Computed values

Q: What does DFT-HSE06 give for Si on Hf's site next to Ti on Hf's site in monoclinic HfO2 [P21/c]?
A: The net spin moment (charge +1) is 1 μB, the net spin moment (charge 0) is 0 μB and the net spin moment (charge -1) is 1 μB.